Ga5AsSb4(100) surface (space group Imm2, no. 44), 4.3 Å film
functional: PBE
surface energy: 0.37 J/m2

MnNiTi2O6 (space group R3)
functional: PBEsol
remark: not the ground state
volume: 10.2 Å³/atom

InGaTe5 (indium gallium telluride) (space group I-4, no. 82), (100) surface plane, 11.9 Å film
functional: PET-OMat-S (machine-learned potential)
remark: doubtful: the cell isn't fully relaxed
surface energy: 0.14 J/m2

B1 zinc oxide(001) surface, 4.3 Å film
functional: PET-OMAD-S (machine-learned potential)
surface energy: 0.69 J/m2

silver sulfide(010) surface (space group Cmcm, no. 63), 13.9 Å film
functional: HSE06@PBE
calculated smallest direct gap: 2.442 eV
experiment: bulk Ag2S (P21/c): band gap 1.1 eV (approximate value)

B20 nickel monosilicide
functional: WC
remark: doubtful: it includes the strain energy of another functional's geometry
formation energy: -0.45 eV/atom
experiment: NiSi (Pnma): formation enthalpy -89.6 kJ/mol (298 K)

In2GaAl2P5 (indium gallium aluminum phosphide) (space group I-4m2, no. 119), neutral P-site vacancy (next to 4 Al), 30-atom cell
functional: PBEsol
mean outward shift of the defect site's first shell of neighbours: -0.195 Å
largest shift of a host atom: 0.221 Å

NiAs-type chromium monotelluride(10-10) surface, 7.0 Å film
functional: MACE-MPA-0 (machine-learned potential)
surface energy: 0.41 J/m2

intermetallic PdSn4(001) surface (space group Ccce, no. 68), 9.8 Å film
functional: PBE
mean distance to the nearest neighbour: 2.722 Å
distance between the film's outermost nuclei: 8.406 Å
shortest distance between two atoms: 2.678 Å

ε-gallium telluride (space group P-6m2, no. 187), substitutional P impurity at the Te site (site 1 of 2), 1 in 16
functional: r2SCAN+D3(BJ)
remark: doubtful: the moment doesn't fit the electron count, so bands are partly filled on this k-mesh
net spin moment of the cell: 0.557 μB
largest spin moment on one atom: 0.047 μB

Zr6FeS2 (zirconium iron sulfide) (space group P-62m, no. 189)
functional: MACE-MPA-0 (machine-learned potential)
formation energy: -0.72 eV/atom

intermetallic V12FeCoNi2 (space group Fm-3, no. 202)
functional: AM05
volume: 12.2 Å³/atom